Computed values

1. K3CmF8 in I4/mmm, #139: r²SCAN depth of the opposite-spin VBM below the overall VBM 0.34 eV, fully spin-polarised energy range at the bottom of the conduction band 2.52 eV
2. CaLa3Co2O8 in Cm, #8: r2SCAN+U C46 1.7 GPa
3. Y2Cu3Si in Pmm2, #25: r²SCAN C11 88.4 GPa, C12 64.0 GPa, C13 80.9 GPa, C22 190 GPa, C23 74.6 GPa, C33 164 GPa
4. RuPdGa2 in Fm-3m, #225: r²SCAN mean Bader effective charge QB of Ru -0.60 e, mean Bader effective charge QB of Pd -0.57 e, mean Bader effective charge QB of Ga 0.59 e
5. Ba2Ag4Zn3Ga in P-4m2, #115: r²SCAN average QTAIM atomic volume of Ba 27.0 Å^3, average QTAIM atomic volume of Ag 25.0 Å^3, average QTAIM atomic volume of Zn 19.2 Å^3, average QTAIM atomic volume of Ga 21.3 Å^3
6. HgCd2Te3 in Cc, #9: r2SCAN+rVV10 average QTAIM atomic volume of Hg 29.8 Å^3, average QTAIM atomic volume of Cd 24.7 Å^3, average QTAIM atomic volume of Te 42.9 Å^3
7. Ca2Pd2Cu in Immm, #71: r²SCAN (remark: metallic, and in good metals electrons carry most of the heat) κe (Wiedemann–Franz, 300 K) 93 W m-1 K-1, bulk/shear modulus ratio 2.49, longitudinal sound velocity vL 4.41 km s⁻¹, vt 2.26 km s⁻¹, Debye-averaged speed of sound 2.53 km s⁻¹, T_Debye 275 K, minimal lattice thermal conductivity (k_min) 0.66 W m-1 K-1
8. CsTlAgBr3 in P21/m, #11: r2SCAN+rVV10 electric field gradient (EFG) Vzz at silver nuclei -2.60 ×10²¹ V/m², EFG asymmetry parameter η at the Ag site 0.10
9. ZrTi2Ni4As4 in Pm, #6: r²SCAN average QTAIM atomic volume of Zr 13.5 Å^3, average QTAIM atomic volume of Ti 10.3 Å^3, average QTAIM atomic volume of Ni 12.8 Å^3, average QTAIM atomic volume of As 20.3 Å^3
10. Zr8NbBi2 in C2/m: r²SCAN width of the hyperbolic frequency range 0.00 eV, mean interband ε″ (800–2500 nm) 48
11. K3PtO2 in Pnnm, #58: r2SCAN shifted to the HSE06 gap computed absorption edge offset above Eg 0.28 eV, direct absorption onset at α = 10 μm⁻¹ 4.15 eV, α_direct at λ = 589 nm 2.3 per μm, maximum theoretical PV efficiency for a 0.5-micrometer-thick absorber (direct absorption only) 6.0 %
12. TlMnCrS3 in P21/m, #11: r²SCAN heat of formation -0.91 eV/atom